First-principles data

Within DFT-PBEsol, Li3Cd (space group Fm-3m) (-1.5% uniaxial strain along [111]) (remark: doubtful: the k-mesh, or the interpolation on it, may be too coarse) is found to have an electronic density of states near the Fermi level (within about 0.2 eV) of 0.443 states/eV per atom and a Fermi-surface average of v_F of 7.807 10⁵ m/s.
ZnMnS2 (space group Cm) (+0.75% biaxial strain in the (001) plane) was studied in DFT-PBEsol, where its lattice constant a equals 6.530 angstrom, its b-axis lattice constant equals 3.841 angstrom, its lattice constant c equals 6.290 angstrom, its volumetric mass density equals 3.883 g/cm³, its average nearest-neighbor distance equals 2.316 angstrom and its shortest Mn nearest-neighbour distance equals 2.306 angstrom.